First-principles data

When the dissociation of gas-phase SiH2(NSi2H6)⁺ into SiH(NSi2H6)⁺ and H is calculated with ωB97M-V//ωB97X-D3(BJ) (remark: not checked against measurements), the ΔE_diss(0 K) is 3.86 eV.

We ran ωB97M-V//ωB97X-D3(BJ) on the gas-phase dissociation iPr-amd⁻ → CH3CHNC(CH3)NCH(CH3)2 + CH3⁻ (parent molecule: the neutral radical of the N,N'-diisopropylacetamidinato ligand) (remark: not checked against measurements) and found that its ΔE_diss(0 K) is 2.91 eV.

When the gas-phase dissociation Ru(NMe2)3⁺ → Ru(NMe2)2⁺ + NMe2 is calculated with ωB97M-V//ωB97X-D3(BJ) (remark: not checked against measurements), the ΔE_diss(0 K) is 2.90 eV.

When the gas-phase dissociation InCl(OH)⁻ → In(OH)⁻ + Cl is calculated with ωB97M-V//ωB97X-D3(BJ) (remark: not checked against measurements), the ΔE_diss(0 K) is 4.91 eV.

When the gas-phase dissociation TaF2⁺ → TaF + F⁺ is calculated with ωB97M-V//ωB97X-D3(BJ) (remark: not checked against measurements), the ΔE_diss(0 K) is 15.82 eV.

We ran ωB97M-V//ωB97X-D3(BJ) on the dissociation of gas-phase Ta(O)H2⁺ into TaH2⁺ and O (remark: not checked against measurements) and found that its ΔE_diss(0 K) is 7.57 eV.

We ran ωB97M-V//ωB97X-D3(BJ) on the gas-phase dissociation Al(acac)⁺ → Al⁺ + acac (acac: acetylacetonato) (remark: not checked against measurements) and found that its ΔE_diss(0 K) is 3.98 eV.

When the gas-phase dissociation Bi(NMe2)2⁻ → Bi(NMe2) + NMe2⁻ is calculated with ωB97M-V//ωB97X-D3(BJ) (remark: not checked against measurements; a ground state's spin is unsure), the ΔE_diss(0 K) is 2.32 eV.